First-principles data

| Crystal | Case | Functional | Result |
|---|---|---|---|
| gas-phase oxidative addition of CH3CH2I to Pt(CH3)2(CO) to form Pt(C2H5)(CH3)2I(CO) | - | ωB97X-D3(BJ) | Hirshfeld charge q_Pt in reactant 1 0.26 e; internuclear distance of the reacting C–I bond in the second reactant 2.13 angstrom; C-I Mayer BO (reacting bond, reactant 2) 1.03; Hirshfeld charge q(C) at the reaction centre of the second reactant -0.08 e |
| the gas-phase oxidative addition PtCl2(CO)2 + HBr → PtHBrCl2(CO)2 | - | ωB97X-D3(BJ) | Hirshfeld charge q_Pt in reactant 1 0.33 e; internuclear distance of the reacting Br–H bond in the second reactant 1.42 angstrom; Br-H Mayer BO (reacting bond, reactant 2) 0.99; Hirshfeld atomic charge q(Br) in the second reactant -0.10 e |
| gas-phase oxidative addition Pt(CH3)2(cod) + Cl2 → Pt(CH3)2(cod)Cl2 | cod: 1,5-cyclooctadiene | ωB97X-D3(BJ) | Hirshfeld charge q_Pt in reactant 1 0.36 e; Cl-Cl bond length (reacting bond, second reactant) 1.98 angstrom; Mayer bond index of the reacting Cl–Cl bond of the second reactant 1.10; Hirshfeld charge q(Cl) at the reaction centre of the second reactant 0 e |